{"formula": "elemental erbium", "sg": "P6₃/mmc", "lab value": "ordered moment 9 μB (hcp, for Er, neutron diffraction)", "xc": "SCAN", "remark": "4f moments left out", "spin magnetic moment μ_S on the erbium atom [Bohr magnetons]": 0.21}